Calculated properties

Task: estimate the r2SCAN result for BaGaIn4 [Cmcm].
Answer: mean Bader charge (Ba) 1.18 e, mean Bader charge (In) -0.19 e and mean Bader charge (Ga) -0.43 e

Task: estimate the r2SCAN result for BiC2SbSc4 [P-6m2].
Answer: mean Bader charge (Sc) 1.64 e, mean Bader charge (C) -2.27 e, mean Bader charge (Bi) -0.94 e and mean Bader charge (Sb) -1.07 e